Relaxed structures from a DFT study of F on O's site next to Mg on Zr's site in ZrO2 (P21/c); on the O site with 3 Zr at a mean 2.09 Å

They can include metastable forms, forms that only their symmetry keeps from distorting, and reference structures, such as a clean host or a free molecule. Many lattices were held, and may come from another functional. Learned potentials proposed many of the starting structures, and made any amorphous part.

A supercell with the defect (1 F, 1 Mg, 95 O and 47 Zr atoms, net moment 1 μB), relaxed in HSE06:
144
Lattice="-4.2917 -10.4497 -5.2508 4.2917 -10.4497 5.2508 -11.1685 5.2249 5.2802" pbc="T T T"
Zr -3.402 -10.24 -3.769
O -4.959 -9.12 -2.748
O -4.511 -11.797 -2.472
O -4.488 -6.579 -2.506
O -2.62 -9.547 -1.852
O -2.592 -4.245 -1.852
O -2.619 -14.783 -1.827
O -7.768 -9.558 -1.847
Zr -6.057 -10.666 -1.519
Zr -6.073 -5.483 -1.537
Zr -3.816 -13.29 -1.084
Zr -8.976 -8.068 -1.088
Zr -3.804 -8.065 -1.103
O -2.108 -17.418 -0.818
O -7.256 -12.162 -0.797
O -2.109 -12.164 -0.787
O -7.261 -6.954 -0.785
O -12.4 -6.939 -0.774
O -2.109 -6.92 -0.776
O -0.196 -19.623 -0.11
O -5.376 -14.422 -0.111
O -0.229 -14.393 -0.129
O -10.532 -9.185 -0.107
O -5.369 -9.187 -0.12
O -0.23 -9.182 -0.133
O -10.524 -3.956 -0.105
O -5.396 -3.967 -0.129
O -0.25 -3.947 -0.127
O -4.932 -11.724 0.142
O -10.072 -6.499 0.139
O -4.93 -6.498 0.126
O -3.049 -13.958 0.804
O -8.193 -8.749 0.791
O -3.03 -8.743 0.792
O -13.331 -3.53 0.807
O -8.198 -3.509 0.806
O -3.042 -3.511 0.755
Zr -1.312 -18.107 1.074
Zr -6.504 -12.845 1.112
Zr -1.346 -12.842 1.092
Zr -11.65 -7.617 1.117
Zr -6.493 -7.615 1.112
Zr -1.326 -7.62 1.103
Zr -11.656 -2.388 1.121
Zr -6.506 -2.382 1.121
Zr -1.281 -2.406 1.139
Zr -4.24 -15.457 1.547
Zr 0.912 -15.443 1.51
Zr 0.922 -10.29 1.477
Zr -9.4 -10.233 1.543
Zr -4.248 -10.227 1.534
Zr -9.402 -5.005 1.544
Zr -4.238 -4.997 1.521
Zr 0.931 -4.997 1.517
Zr -4.251 0.221 1.53
O -2.535 -16.591 1.826
O -2.528 -11.338 1.838
O -2.538 -6.128 1.839
O -7.699 -0.893 1.848
O -2.529 -0.905 1.778
O -7.689 -11.354 1.853
O -12.838 -6.125 1.855
O -7.691 -6.129 1.85
O -5.801 -14.324 2.516
O -0.668 -14.344 2.503
O -10.963 -9.108 2.524
O -5.804 -9.102 2.511
O -0.561 -9.11 2.534
O -10.961 -3.88 2.523
O -5.806 -3.877 2.503
O -0.647 -3.881 2.514
O -5.815 1.346 2.517
O -0.206 -11.8 2.745
O -5.35 -17.017 2.758
O -10.508 -11.774 2.773
O -5.354 -11.786 2.771
O -10.51 -6.566 2.768
O -5.355 -6.564 2.757
O -0.222 -6.554 2.758
O -10.521 -1.338 2.782
O -5.367 -1.335 2.756
O -8.611 -14.766 3.429
O -3.477 -14.785 3.423
O -8.619 -9.536 3.419
O -3.466 -9.538 3.419
F 1.726 -9.524 3.449
O -8.633 -4.323 3.435
O -3.474 -4.311 3.401
O -8.646 0.908 3.433
Zr -6.921 -15.894 3.743
Zr -12.068 -10.671 3.749
Zr -1.774 -10.667 3.726
Zr -12.089 -5.441 3.728
Zr -6.92 -5.446 3.741
Zr -1.793 -5.438 3.727
Zr -6.948 -0.214 3.743
Zr -6.924 -10.677 3.752
Zr -12.072 -0.213 3.756
Zr 0.396 -13.325 4.145
Zr -9.844 -13.309 4.172
Zr -4.678 -13.282 4.167
Zr -9.816 -8.063 4.166
Zr -4.69 -8.056 4.165
Zr 0.419 -7.978 4.2
Zr -9.829 -2.836 4.178
Zr -4.684 -2.829 4.164
Zr -9.861 2.448 4.162
O -2.956 -12.165 4.468
O -8.128 -12.147 4.496
O 2.141 -12.029 4.482
O -8.132 -6.914 4.497
O -2.967 -6.935 4.475
O -8.126 -1.72 4.482
O -6.237 -9.184 5.143
O -1.1 -9.183 5.138
O -6.246 -3.954 5.134
O -10.953 -11.705 5.395
O -5.786 -11.724 5.4
O -0.622 -11.726 5.37
O -10.947 -6.49 5.391
O -5.794 -6.492 5.379
O -0.626 -6.515 5.374
O -10.94 -1.267 5.41
O -5.789 -1.273 5.39
O -10.899 3.87 5.473
O -9.061 -8.746 6.048
O 1.236 -8.744 6.015
O -3.906 -3.515 6.037
O -3.915 -8.732 6.056
O -9.07 -3.526 6.094
O -9.054 1.7 6.063
Zr -7.366 -7.571 6.41
Zr -2.225 -7.616 6.377
Zr -7.341 -2.398 6.382
Zr -5.124 -10.214 6.802
Zr -5.129 -5.012 6.812
O -8.567 -11.349 7.131
O -3.383 -6.112 7.098
O -8.549 -0.902 7.113
O -8.596 -6.146 7.151
O -6.692 -9.101 7.779
O -6.639 -3.84 7.756
O -6.172 -6.565 7.994
Mg -7.666 -5.335 8.905
